The aluminum–germanium complex (Al_Y–Ge_Y) in cubic Y2O3 (Ia-3, no. 206) (charge state +1, on the Y site with 6 O neighbors at 2.28 Å and the Y site with 6 O neighbors at 2.25–2.33 Å) was studied in DFT (r2SCAN) (remark: such values missed their lab check, which had only other elements), where its initial-state Y 3d core-level binding energy shift relative to the pristine crystal for an atom 2.8 Å from the defect center equals 0.40 eV, its initial-state Y 3d core-level binding energy shift relative to the pristine crystal for an atom 3.0 Å from the defect center equals 0.44 eV, its initial-state Y 3d core-level binding energy shift relative to the pristine crystal for an atom 3.6 Å from the defect center equals 0.46 eV, its initial-state Y 3d core-level binding energy shift relative to the pristine crystal for an atom 4.3 Å from the defect center equals 0.43 eV, its initial-state ΔEB(Y 3d), defective minus perfect crystal, for a single atom 4.6 Å from the defect centre (lower signed value of 2 site types there) equals 0.22 eV and its initial-state Y 3d core-level shift (CLS, binding-energy scale) from pristine bulk for one atom in the shell 4.6 Å from the defect center, higher in value of the shell's 2 site classes equals 0.29 eV.